DFT results

## AuZnIn₄ [P4/mmm]
r²SCAN results
ε1 at 633 nm: -34
imaginary part of the dielectric constant at a wavelength of 633 nm: 30

## Ti₃Ni₂Pd [P4/mmm]
r²SCAN results
ε1 at 633 nm: 1.1
imaginary part of the dielectric constant at a wavelength of 633 nm: 12

## YNiZn3 [P21/m]
r²SCAN results
ε1 at 633 nm: -11
imaginary part of the dielectric constant at a wavelength of 633 nm: 14

## Sr₂AgSn [P4/mmm]
r²SCAN results
ε1 at 633 nm: -4.6
imaginary part of the dielectric constant at a wavelength of 633 nm: 10

## SrAg₅Ga₂ [Immm]
r²SCAN results
ε1 at 633 nm: -15
imaginary part of the dielectric constant at a wavelength of 633 nm: 13

## HfZnGa [P6₃/mmc]
r²SCAN results
ε1 at 633 nm: 4.7
imaginary part of the dielectric constant at a wavelength of 633 nm: 20

## Sn₂TeS [R-3m]
r²SCAN+rVV10 results
ε1 at 633 nm: 7.4
imaginary part of the dielectric constant at a wavelength of 633 nm: 55

## La4Pd12Ag [Im-3m]
r²SCAN results
ε1 at 633 nm: 10
imaginary part of the dielectric constant at a wavelength of 633 nm: 19

## LaY2Mg3RhIr2 [Amm2]
r²SCAN results
ε1 at 633 nm: 0.18
imaginary part of the dielectric constant at a wavelength of 633 nm: 19

## Mg₂PdZn₅ [I4/mmm]
r²SCAN results
ε1 at 633 nm: -25
imaginary part of the dielectric constant at a wavelength of 633 nm: 18

## Zr3Co [Pnma]
r²SCAN results
ε1 at 633 nm: -1.3
imaginary part of the dielectric constant at a wavelength of 633 nm: 24

## Hf₃PtAu₂Zn₃ [P-62m]
r²SCAN results
ε1 at 633 nm: 6.2
imaginary part of the dielectric constant at a wavelength of 633 nm: 25

## Zr₅Co₂Rh [I4/mcm]
r²SCAN results
ε1 at 633 nm: -3.5
imaginary part of the dielectric constant at a wavelength of 633 nm: 25

## Sr₄CuFe₃O₁₂ [Im-3m]
r²SCAN+U results
ε1 at 633 nm: 1.9
imaginary part of the dielectric constant at a wavelength of 633 nm: 3.4

## Hf₃TaC₄ [Cmmm]
r²SCAN results
ε1 at 633 nm: 7.9
imaginary part of the dielectric constant at a wavelength of 633 nm: 7.8

## Mn₂RhIr [I4/mmm]
r²SCAN results
ε1 at 633 nm: 13
imaginary part of the dielectric constant at a wavelength of 633 nm: 41